DFT results

With HISS, we obtain for In on Ga's site next to interstitial H in wurtzite GaN [P63mc] (net spin 1 μB at charge 0 and 0 μB at charge -1, in a metastable form at charge 0) (remark: one charge is never the lowest (negative U); the pair isn't bound at some charges; such barriers missed their lab check, and real ones can be far lower) a classical barrier for electron capture at charge state 0 (configuration-coordinate diagram) of 0.08 eV, a Marcus-theory energy barrier to electron capture, initial charge 0 of 0.14 eV, a classical hole-capture energy barrier from the crossing of the configuration-coordinate curves, initial charge -1 of 1.07 eV and a Marcus barrier height for hole trapping at the defect with charge -1 of 0.39 eV.

Calculations on the reaction Zn-O-H* + InMe3 → Zn-O-InMe2* + CH4 (next cycle's ligand exchange; following O-H* + ZnMe2 → O-ZnMe* + CH4 and then O-ZnMe* + H2O → O-Zn(OH)* + CH4; the grafted Zn is bonded to one O and one OH of the surface) on OH-terminated α-cristobalite SiO2(101) with 4.9 OH nm⁻² as single silanols (A_cell = 1.63 nm²) with r2SCAN+rVV10 (remark: other bonds change too) yield a ΔZPVE from isolated reactants to isolated products of 0.06 eV.

With TASK, we obtain for nitrogen vacancy (V_N) close to the interface between amorphous Al2O3 and amorphous Si3N4 (d = 1.8 Å from interface 2 into a-Si3N4, local coordination 3 × Si) (remark: one site in one model; the glass itself may hold the carrier; the same calculation in HSE06 missed its lab check) an E(+3/+1) − E_V, with E_V of amorphous Si3N4 of 0.49 eV.

Calculations on W on Ni's site in amorphous Ni55W45 (mean over sites) with PBEsol on r2SCAN geometries (remark: not checked against measurements; a learned potential made the glass) yield an E_sub (vs. bulk W and bulk Ni) of 0.71 eV.